DFT results

[DFT-PBEsol] MoAgLiO₄ (space group I4̄) (remark: doubtful): hole mass (harmonic mean over directions) = 8.844 m_e